silicon [Fd-3m, #227], ordered alloy formed by replacing 1 out of every 32 Si atoms with B, charge-neutral Si$_{31}$B cell with I-43m symmetry, sheared on the (111) plane in the [11-2] direction, remaining stresses relaxed to zero by r²SCAN (remark: on a k-mesh that may miss the band edges) -> calculated HOMO–LUMO gap under 0% shear strain (zero if the impurity introduces free carriers) 0.00 eV, calculated HOMO–LUMO gap under 1.4% shear strain (zero if the impurity introduces free carriers) 0.00 eV, calculated HOMO–LUMO gap under 3.5% shear strain (zero if the impurity introduces free carriers) 0.00 eV, calculated HOMO–LUMO gap under 7% shear strain (zero if the impurity introduces free carriers) 0.00 eV, calculated HOMO–LUMO gap under 10.5% shear strain (zero if the impurity introduces free carriers) 0.00 eV, calculated HOMO–LUMO gap under 14% shear strain (zero if the impurity introduces free carriers) 0.00 eV